First-principles data

rutile magnesium fluoride by HSE06 => lattice constant a 4.641 Å, lattice constant c 3.054 Å, density 3.145 g/cm³, mean distance to the nearest neighbour 1.992 Å, shortest distance between two atoms 1.992 Å; vs experiment: a = 4.64, c = 3.06 Å (rutile), density 3.13 g/cm³ (tetragonal)
In5P2As3 in F222, Se substituting for As (site 2 of 2), 1 in 9 by r2SCAN => lattice constant a 6.055 Å, lattice constant b 6.047 Å, lattice constant c 30.32 Å, mean distance from the doped site to its 4 nearest neighbours 2.743 Å, change in volume per atom 1.435 %